- hexagonal SnYb₂ [No. 194]: r²SCAN colour parameter L* 78, a* (CIELAB colour) -4, colour coordinate b* -3, chroma (C*_ab) 5
- Sc2Rh2In [Immm]: r²SCAN colour parameter L* 75, a* (CIELAB colour) -2, colour coordinate b* 0.00, chroma (C*_ab) 2
- tetragonal AlMoMn₂ [No. 123]: r²SCAN colour parameter L* 75, a* (CIELAB colour) 1, colour coordinate b* -3, chroma (C*_ab) 3
- cubic GaCuRhMg [No. 216]: r²SCAN colour parameter L* 74, a* (CIELAB colour) 2, colour coordinate b* 15, chroma (C*_ab) 15
- trigonal NiLiRb₂Cl₆ [No. 164]: r2SCAN+U+rVV10 colour parameter L* 31, a* (CIELAB colour) 4, colour coordinate b* -19, chroma (C*_ab) 19
- tetragonal AgZrMgSc [No. 99]: r²SCAN colour parameter L* 82, a* (CIELAB colour) 3, colour coordinate b* -1, chroma (C*_ab) 3
- orthorhombic MnLaSi₂ [No. 63]: r²SCAN colour parameter L* 77, a* (CIELAB colour) 0.00, colour coordinate b* 3, chroma (C*_ab) 3
- orthorhombic InAuCu₂ [No. 59]: r²SCAN colour parameter L* 81, a* (CIELAB colour) 13, colour coordinate b* 6, chroma (C*_ab) 14
- hexagonal Al₃RhSr₂ [No. 194]: r²SCAN colour parameter L* 77, a* (CIELAB colour) -4, colour coordinate b* 0.00, chroma (C*_ab) 4
- BiPdS [P213]: r²SCAN colour parameter L* 74, a* (CIELAB colour) 0.00, colour coordinate b* 4, chroma (C*_ab) 4
- La2SeS [P4/mmm]: r2SCAN+rVV10 colour parameter L* 59, a* (CIELAB colour) 22, colour coordinate b* 8, chroma (C*_ab) 23
- orthorhombic Pt₂B [No. 58]: r²SCAN colour parameter L* 73, a* (CIELAB colour) 1, colour coordinate b* 0.00, chroma (C*_ab) 1
- orthorhombic Nb₅As₃ [No. 62]: r²SCAN colour parameter L* 78, a* (CIELAB colour) 1, colour coordinate b* 3, chroma (C*_ab) 3
- YZrRu2 [Fm-3m]: r²SCAN colour parameter L* 74, a* (CIELAB colour) 2, colour coordinate b* 6, chroma (C*_ab) 6
- tetragonal NbTa₂Ti [No. 123]: r²SCAN colour parameter L* 72, a* (CIELAB colour) 13, colour coordinate b* -1, chroma (C*_ab) 13
- hexagonal PtZr₆As₂ [No. 189]: r²SCAN colour parameter L* 80, a* (CIELAB colour) -2, colour coordinate b* 5, chroma (C*_ab) 5
- ZrPtGa2 [Cmcm]: r²SCAN colour parameter L* 76, a* (CIELAB colour) 3, colour coordinate b* -3, chroma (C*_ab) 4
- Ca4InSnN2 [Amm2]: r²SCAN colour parameter L* 74, a* (CIELAB colour) 1, colour coordinate b* 8, chroma (C*_ab) 9
- tetragonal Al₃Pt₄PdY₂ [No. 115]: r²SCAN colour parameter L* 78, a* (CIELAB colour) 1, colour coordinate b* 7, chroma (C*_ab) 7
- cubic SnZnRhNi [No. 216]: r²SCAN colour parameter L* 71, a* (CIELAB colour) 4, colour coordinate b* 3, chroma (C*_ab) 5
- tetragonal InCu₂Ho₂ [No. 127]: r²SCAN colour parameter L* 75, a* (CIELAB colour) 8, colour coordinate b* 1, chroma (C*_ab) 8
- tetragonal CuLaSi [No. 109]: r²SCAN colour parameter L* 72, a* (CIELAB colour) 1, colour coordinate b* 3, chroma (C*_ab) 3
- cubic SnAg₆Ca₁₂ [No. 204]: r²SCAN colour parameter L* 82, a* (CIELAB colour) -2, colour coordinate b* 1, chroma (C*_ab) 3
- orthorhombic Al₅Au₃Sr₂ [No. 72]: r²SCAN colour parameter L* 82, a* (CIELAB colour) -4, colour coordinate b* 12, chroma (C*_ab) 12
- Sr3PdIn3Ge2 [P-62m]: r²SCAN colour parameter L* 80, a* (CIELAB colour) 0.00, colour coordinate b* 10, chroma (C*_ab) 10
- rhombohedral Mg₉La₂Sr [No. 166]: r²SCAN colour parameter L* 85, a* (CIELAB colour) 5, colour coordinate b* 0.00, chroma (C*_ab) 5
- Sb3AsTe3 [R-3m]: r2SCAN+rVV10 colour parameter L* 88, a* (CIELAB colour) 1, colour coordinate b* -2, chroma (C*_ab) 2
- hexagonal GaZnY [No. 194]: r²SCAN colour parameter L* 73, a* (CIELAB colour) 8, colour coordinate b* 8, chroma (C*_ab) 11
- CaZr2N3 [Immm]: r²SCAN colour parameter L* 53, a* (CIELAB colour) 0.00, colour coordinate b* -6, chroma (C*_ab) 6
- orthorhombic Mo₃WV₂ [No. 65]: r²SCAN colour parameter L* 81, a* (CIELAB colour) 0.00, colour coordinate b* 1, chroma (C*_ab) 1
- orthorhombic SnAu₃Mg₂Y₃ [No. 38]: r²SCAN colour parameter L* 79, a* (CIELAB colour) 1, colour coordinate b* 5, chroma (C*_ab) 5
- orthorhombic IrZrMg [No. 62]: r²SCAN colour parameter L* 76, a* (CIELAB colour) 0.00, colour coordinate b* 3, chroma (C*_ab) 3